First-principles data

PbLa$_2$Nb$_2$O$_9$ (I4/mmm, tetragonal)
functional: LAK
remark: doubtful: it includes the strain energy of another functional's geometry
formation enthalpy: -3.13 eV atom⁻¹

MoTi4CN2 (P-6m2, hexagonal)
functional: mBEEF
formation enthalpy: -1.06 eV atom⁻¹

NbVSi3C5 (P3m1)
functional: vdW-DF-C09
remark: doubtful: it includes the strain energy of another functional's geometry
formation enthalpy: -0.02 eV atom⁻¹

MgSnZn$_2$O$_4$ (Imm2, orthorhombic)
functional: DFT-LDA
remark: doubtful: it includes the strain energy of another functional's geometry
formation enthalpy: -1.64 eV atom⁻¹

Au2InSn2 (P63/mmc)
functional: PET-OMAD-S (machine-learned potential)
formation enthalpy: -0.20 eV atom⁻¹

SrCaNb2O6 (Pmn21)
functional: DFT (PBEsol)
formation enthalpy: -2.95 eV atom⁻¹

ZrNi$_2$Sb$_2$ (I4/mmm, tetragonal)
functional: DFT (PBEsol)
formation enthalpy: -0.27 eV atom⁻¹

CuHgInTe3 (Cm)
functional: MACE-MPA-0 (machine-learned potential)
formation enthalpy: -0.26 eV atom⁻¹

Fe$_2$Sn (P6$_3$/mmc, hexagonal)
functional: DFT (PBEsol)
formation enthalpy: 0.18 eV atom⁻¹

LaIrPb$_2$ (Cmcm, orthorhombic)
functional: DFT-LDA
remark: doubtful: it includes the strain energy of another functional's geometry
formation enthalpy: -0.30 eV atom⁻¹

NbAu (P4/mmm, tetragonal)
functional: HSE06 hybrid DFT
formation enthalpy: -0.10 eV atom⁻¹

Al3BP3Sb (Amm2)
functional: HSE06 hybrid DFT
remark: doubtful: it includes the strain energy of another functional's geometry
formation enthalpy: -0.39 eV atom⁻¹